Calculated properties

At the HSE06 level, BaScHO2 in P3221 shows a theoretical least direct gap of 5.27 eV and a theoretical band gap with spin-orbit coupling of 5.15 eV.

According to HSE06, C20H15BrO3S in P21 has a theoretical least direct gap of 3.85 eV and a theoretical band gap with spin-orbit coupling of 3.85 eV.

At the HSE06 level, Fr4HfS4 in #121 shows a theoretical least direct gap of 3.59 eV, a theoretical band gap with spin-orbit coupling of 3.53 eV and a theoretical least direct gap with spin-orbit coupling of 3.58 eV.

According to HSE06, zinc hexafluorostannate in #148 has a theoretical least direct gap of 6.36 eV, a theoretical band gap with spin-orbit coupling of 6.36 eV and a theoretical least direct gap with spin-orbit coupling of 6.36 eV.

At the HSE06 level, MgHgZnF6 in P-31c shows a theoretical least direct gap of 4.47 eV, a theoretical band gap with spin-orbit coupling of 4.38 eV and a theoretical least direct gap with spin-orbit coupling of 4.38 eV.

According to HSE06, Ag3Ni3PdO8 in #12 has a theoretical least direct gap of 1.08 eV.

According to HSE06, CsTl2TaO4 in #44 has a theoretical least direct gap of 3.98 eV, a theoretical band gap with spin-orbit coupling of 3.90 eV and a theoretical least direct gap with spin-orbit coupling of 3.90 eV.

At the HSE06 level, MgCdSe2 in #26 shows a theoretical least direct gap of 2.57 eV, a theoretical band gap with spin-orbit coupling of 2.45 eV and a theoretical least direct gap with spin-orbit coupling of 2.45 eV.

According to HSE06, NiTiSnSe3 in P21/m has a theoretical least direct gap of 0.26 eV, a theoretical band gap with spin-orbit coupling of 0.21 eV and a theoretical least direct gap with spin-orbit coupling of 0.25 eV.

According to GW (G0W0 from r²SCAN), barium phosphate in #166 has a theoretical least direct gap of 8.32 eV, a quasiparticle weight at valence top of 0.80, a quasiparticle weight at conduction bottom of 0.86, a theoretical band gap with spin-orbit coupling of 8.27 eV and a theoretical least direct gap with spin-orbit coupling of 8.31 eV.

At the HSE06 level, SnF3 in #132 shows a theoretical least direct gap of 4.14 eV, a theoretical band gap with spin-orbit coupling of 4.12 eV and a theoretical least direct gap with spin-orbit coupling of 4.12 eV.

According to r²SCAN+U, AgZnCoF6 in #9 has a theoretical least direct gap of 0.54 eV.